Compound, Symmetry, System, Method, Result
Fe2SbTe, P-6m2, -, r²SCAN, density of states within about 0.2 eV of the Fermi level 0.889 states/eV per atom; mean Fermi velocity 2.751 10⁵ m/s; spin polarisation near the Fermi level -35.00 %; largest spin moment on one atom 1.923 μB
tetragonal Sr2RuO2S2, "I4/mmm, No. 139", -, WC, density of states within about 0.2 eV of the Fermi level 0.507 states/eV per atom; spin polarisation near the Fermi level -34.23 %; largest spin moment on one atom 1.183 μB
tetragonal Hf2TiC3, "I4/mmm, No. 139", -, GGA-PBE, density of states within about 0.2 eV of the Fermi level 0.140 states/eV per atom; shear modulus (Hill average) 176.7 GPa; Young's modulus (Hill average) 425.1 GPa; elastic constant C11 472.6 GPa; elastic constant C12 135.9 GPa; elastic constant C13 105.6 GPa
TiGePTe2, -, "sheet, -1% biaxial strain in its plane", PBEsol+SOC, density of states within about 0.2 eV of the Fermi level 0.489 states/eV per atom
tetragonal K2ZrMoS6, "P4/mmm, No. 123", under an applied pressure of 6 GPa, GGA-PBEsol, density of states within about 0.2 eV of the Fermi level 0.466 states/eV per atom
tetragonal NbW2Mo, "P4mm, No. 99", -, GGA-PBE, density of states within about 0.2 eV of the Fermi level 0.447 states/eV per atom; mean Fermi velocity 7.359 10⁵ m/s
MnP-type nickel germanide, -, under an applied pressure of 6 GPa, PBEsol+SOC, density of states within about 0.2 eV of the Fermi level 0.274 states/eV per atom
CdSnS2, P4mm, at 1 GPa, RPBE, density of states within about 0.2 eV of the Fermi level 0.143 states/eV per atom